Computed values

formula  symmetry  system  method  remark  result  experiment
AgZnPO4  I-4  -  PBEsol+U  -  CBM effective mass 0.41 m0  -
Mg3CdO2S2  C2, No. 5  -  r2SCAN+rVV10  -  mean atomic volume 17.1 Å^3/atom  -
Sc3Cu2Sn3  P-62m, No. 189  -  GAM  -  heat of formation -0.36 eV per atom  -
Ti3Ga5  Pmmm, No. 47  -  HSE06  -  lowest zone-center optical phonon frequency (negative if imaginary) 111.9 cm^-1  -
AlGaAsSb  Cc, No. 9  -  HSE06  -  heat of formation -0.39 eV per atom  -
ScGa2AlN4  I-4, No. 82  -  r²SCAN  -  m_h* (harmonic average over directions) 2.661 m0  -
Hf2Ag  I4/mmm, No. 139  constrained to the Ti2Ag lattice  r²SCAN  -  calculated E_g 0.00 eV  -
Zr3S2Se4  P-3m1, No. 164  +2% (0001) biaxial strain, out-of-plane dimension fixed  rVV10+SOC  -  total energy per atom referenced to zero strain 8.432 meV per atom; mean biaxial stress (tension positive) 2.581 GPa  -
CsAlSe3  Cc, No. 9  under biaxial strain of -0.8% in the (001) plane  r²SCAN  without LO-TO splitting  highest-frequency Γ mode without LO–TO splitting 406 cm^-1  -
Li2HgSnSeTe3  Cm, No. 8  -  LDA  doubtful: it includes the strain energy of another functional's geometry  heat of formation -0.50 eV per atom  -
NS  P2_1/c, No. 14  under 6 GPa  M06-SX  doubtful: a label or description may not fit the structure that was computed  calculated E_g 2.47 eV  -
TaNbSi3C5  P3m1, No. 156  under 1.5 GPa  r2SCAN+SOC  -  mean atomic volume 11.8 Å^3/atom  -
cubic ScF3  -  -  r²SCAN  -  a 4.030 Å; theoretical density 2.586 g/cc; mean nearest-neighbour (NN) spacing 2.015 Å; mean bond length at the Sc site for 6-fold coordination 2.015 Å  a = 4.01 Å (cubic, A-site-vacant perovskite), density 2.5 g/cm³
TaAu5  C2/m  -  r2SCAN+D3(BJ)-ATM  -  mean atomic volume 17.5 Å^3/atom  -
MgScNO  P4/mmm, No. 123  -  WC  -  calculated direct gap E_g,dir 0.807 eV  -
Ir2RhCu  Pmm2, No. 25  -  r²SCAN  -  electrical resistivity at 300 K 13.2 μΩ-cm  -
AlB4N5  Imm2, No. 44  -  GFN1-xTB (tight binding)  -  Voigt–Reuss–Hill shear modulus 221.9 GPa; VRH Young's modulus 533.5 GPa; polycrystalline Poisson's ratio ν (Hill average) 0.202; empirical-model Hv 33.51 GPa; polycrystalline longitudinal elastic wave velocity v_l 13.26 km s⁻¹  -
Cd4Bi6O13  Amm2, No. 38  -  MS-PBEl  -  m_h* (harmonic average over directions) 1.516 m0  -
HfSn4S6Se4  P3m1, No. 156  -  r2SCAN+D3(BJ)-ATM  -  mean atomic volume 24.3 Å^3/atom  -
MgCdZnWO6  R3, No. 146  -  r²SCAN  -  calculated E_g 3.15 eV  -
NiSe2  P-3m1, No. 164  -  LDA (VWN)+SOC  -  density of electronic states g(E) within roughly 0.4 eV on either side of the Fermi level 0.500 states/eV per atom  -
Hf3MnO  Pm-3m  -  AM05  -  c44 79.72 GPa; highest spin magnetic moment among all atomic sites 2.858 Bohr magnetons; polycrystalline Poisson's ratio ν (Hill average) 0.262; polycrystalline longitudinal elastic wave velocity v_l 4.675 km s⁻¹; polycrystalline transverse sound velocity 2.654 km s⁻¹; Debye temperature Θ_D from the average sound velocity 348.0 K  -
SrZnAsI  R-3m, No. 166  -  HSE06+D3(BJ)  -  calculated E_g 1.36 eV  -
CoCu3  R-3m, No. 166  constrained to the CoPt3 lattice  PET-OMat-S (machine-learned potential)  -  lowest zone-center optical phonon frequency (negative if imaginary) 53.83 cm^-1  -
Ti3Cu2Zn  P4/mmm, No. 123  constrained to the Sc3Cu2Zn lattice  LDA  -  density of electronic states g(E) within roughly 0.2 eV on either side of the Fermi level 1.405 states/eV per atom; spin polarization ratio near the Fermi energy -17.25 %; highest spin magnetic moment among all atomic sites 0.576 Bohr magnetons  -
LiNa2SbSeS3  Cm, No. 8  -  GGA-PBEsol  -  static dielectric constant κ 13.8  -
Au2Hg2Sc2TeS5  P1, No. 1  -  HSE06  -  heat of formation -0.82 eV per atom  -
In3Al2P4Sb  Imm2, No. 44  uniaxial strain ∥ [100]: -1.6%  DD-r2SCANH  -  calculated E_g 1.27 eV  -
Co2FeGa  P4/mmm  on the lattice of Co2FeAl  r2SCAN+SOC  -  magnetic moment 1.28 μB per atom  unstrained Co2FeGa (Fm-3m): saturation moment per atom 1.3 μB (low temperature compared to Tc, SQUID magnetometry)
Cs2KMoBrF5  I4mm, No. 107  under biaxial strain of -1.5% in the (001) plane  GGA-PBEsol  -  mean atomic volume 23.3 Å^3/atom  -
InNiSn  P4/nmm, No. 129  -  GGA-PBEsol  -  c33 197.8 GPa; c44 38.55 GPa; direction-averaged Drude plasma frequency 5.486 eV; intraband plasma frequency ω_p (E ∥ ab) 5.885 eV; intraband plasma frequency ω_p (E ∥ c) 4.585 eV; bulk resistivity × MFP, directional mean 13.04 10⁻¹⁶ Ω m²  -
TaNb2N5  Cmc2_1, No. 36  -  PBE0+SOC  -  calculated E_g 2.62 eV  -